| crystal | theory | remark | step-edge diffusion hop rate per path along the lower side of the step at 25 °C [s⁻¹] | step-edge diffusion hop rate per path along the lower side of the step at 100 °C [s⁻¹] | step-edge diffusion hop rate per path along the lower side of the step at 250 °C [s⁻¹] | step-edge diffusion hop rate per path along the lower side of the step at 400 °C [s⁻¹] |
|---|---|---|---|---|---|---|
| a single Mg adatom at a B step (with a triangular microfacet) of Pt(111) | transition-state theory on PBEsol | the same calculation in r2SCAN+rVV10 missed its lab check on barriers | 2.2e+08 | 1.4e+09 | 1.2e+10 | 3.9e+10 |